First-principles data

## silanol-terminated SiO2 (α-cristobalite, (101) face) with 4.9 single ≡Si–OH sites per nm², O atom (in CH3O3S; bonded to S; accepting 2 H bonds from O) of the adsorbed product of the step OH* + MeSO3H → O3SMe* + H2O, coverage = 0.61/nm2
PBEsol ΔSCF on r2SCAN+rVV10 geometries results
remark: its lab check passed, but had no case like this; the product may have lower forms
O 1s XPS peak position on a binding-energy scale zeroed at the adsorbate-free surface's vacuum level and calibrated with one measured line: 538.42 eV
XPS chemical shift of O 1s from the substrate component: 0.48 eV